Computed values

[r2SCAN+rVV10] V3Te4 (C2/m) (remark: the magnetic order is undecided): total magnetic moment per atom = 0.00 Bohr magnetons per atom
[r2SCAN] LiNi (P-6m2): total magnetic moment per atom = 0.00 Bohr magnetons per atom
[r2SCAN] ZrRuBi (F-43m): total magnetic moment per atom = 0.00 Bohr magnetons per atom
[r2SCAN] LiInSe (Aem2): total magnetic moment per atom = 0.00 Bohr magnetons per atom
[r2SCAN] vanadium pentoxide (Cmcm): total magnetic moment per atom = 0.00 Bohr magnetons per atom
[r2SCAN] YSn₂ (Cmcm): total magnetic moment per atom = 0.00 Bohr magnetons per atom
[r2SCAN] Cs₂BeTiO₄ (F4̄3m): total magnetic moment per atom = 0.00 Bohr magnetons per atom
[r2SCAN+rVV10] Tl₂SrI₄ (I4/mmm): total magnetic moment per atom = 0.00 Bohr magnetons per atom